Computed values

transition-state theory on r2SCAN+rVV10 gives one Kr atom in amorphous phase of SiO2 (remark: not checked against measurements; a learned potential made the glass; uncertain by an order of magnitude or more) a dilute-gas permeability at 200 °C (log10 of the value in mol/(m s Pa), median of 5 cells) of -31.9, a dilute-gas permeability at 400 °C (log10 of the value in mol/(m s Pa), median of 5 cells) of -26.6 and a dilute-gas permeability at 900 °C (log10 of the value in mol/(m s Pa), median of 5 cells) of -21.3.
r2SCAN on HSE06 geometries gives Fe substituting for Hf (Fe_Hf) in monoclinic hafnium(IV) oxide (charge +1, spin 5/2, about C1 symmetry, nucleus: Fe with 6 O at 1.80 to 2.21 Å, part of the defect and with the most spin) a net unpaired spin inside the atomic Voronoi polyhedron of 3.490 electrons.
PBEsol ΔSCF on r2SCAN+rVV10 geometries gives a surface Zn atom (bonded to 3 O, and to N of the adsorbate; 1.5 Å below the adsorbate-free surface's top heavy atom) beside intact adsorbed HfCp(NMe2)3 on clean surface of InGaZnO4 in the amorphous phase (coverage 0.86 per nm²) (remark: its lab check passed, but had no case like this; one small patch, and a learned potential made the glass; its calibration, in a metal, may not carry over) a Zn 2p3/2 binding energy (referenced to the vacuum level of the adsorbate-free surface, calibrated to one measured line) of 1027.00 eV.
rev-vdW-DF2 with HSE06 band edges gives S substituting for N (S_N) in 2H-aluminium nitride (with the pure elements as reservoirs) (remark: not converged with the cell's size; not checked against measurements) a defect formation energy with EF halfway between the VBM and CBM of 2.44 eV and a thermodynamically stable charge state at EF = E_VBM + Eg/2 of 1 e.
HSE06 gives a C atom (bonded to 1 C at 1.26 Å and 2 Si at 1.89 to 1.92 Å; bonded to the added C; 6.4 Å into the 4H-SiC from the interface) at interstitial C (charge +2; 7.3 Å into the 4H-SiC from the interface) in a stack of SiO2 on 4H-SiC(11-20) (remark: one small model of the interface) an IAO partial charge on C in the ground state of -0.28 e.
rev-vdW-DF2 gives Mo in place of one Si atom 5.1 Å below the Si-terminated PtSi(011) surface (axes b < a < c) a signed vertical distance of Mo above the clean slab's top atoms of -4.98 Å, an off-centre displacement of the molybdenum atom of 0.48 Å, a d_min(Mo–Pt) of 2.54 Å, a d_min(Mo–Si) of 2.56 Å, a Mo Bader charge of 0.86 e and a max. host atom displacement of 0.61 Å.
r2SCAN gives brittle cleavage along a (111) sheet of As solutes occupying Si lattice sites in cubic elemental silicon (#227) (1.95 As per nm² or 1 per 4 primitive cells of the plane, neutral cell, cut between atomic planes 2.36 Å apart, with As on the relaxed surface after cleaving) (remark: may depend on the slab's thickness; may be a surface state) an E_vac − E_HOMO for the surface with As of 4.96 eV.
HSE06 predicts that the Ir interstitial (Ir_i) in β-trisilicon tetranitride (net spin 1 μB at charge -2 and 0 μB at charge -3, in a metastable form at charge -2) (remark: one charge is never the lowest (negative U); the carrier changes its orbital on the way; from an extrapolated curve; such barriers missed their lab check, and real ones can be far lower) has a classical barrier for hole capture at charge state -3 (configuration-coordinate diagram) of 2.30 eV.
PBEsol ΔSCF on r2SCAN+rVV10 geometries gives a C atom (bonded to H, C and S, and to Rh of the surface; one of 2 alike) of intact adsorbed thiophene on pristine rhodium (111) substrate (coverage 1.01 per nm²) (remark: its lab check passed, but had no case like this; at best metastable, as a reacted form is lower) a C 1s BE (vs. EF, one-point calibration to experiment) of 284.71 eV.
r2SCAN gives an O atom (bonded to 3 In; 3.61 Å from the defect) at interstitial H (charge -1; as H on metal; nearest metals Zn at 1.8 Å, In at 1.9 Å, Ga at 2.9 Å, Zn at 3.1 Å and In at 3.1 Å) in amorphous InGaZnO_x (In/Ga/Zn molar ratio 3/2/1) (remark: not checked against measurements; a learned potential made the glass; usually not the lowest form at this charge; without the cell's charged background, about 0.2 eV higher per unit of positive charge; with the core hole its sign may differ) an initial-state O 1s core-level binding energy shift relative to the O average in the defect-free film of -0.20 eV and a defect-induced initial-state shift in the O 1s binding energy of the same atom of -0.04 eV.
RPBE//rev-vdW-DF2 gives Ru(dmbd) adsorbed on Ru(10-11) (dmbd: 2,3-dimethylbutadiene) (remark: the same calculation in rev-vdW-DF2 missed its lab check) a ΔEf (vs. Ru(s), CH4(g), H2(g)) of 6.30 eV.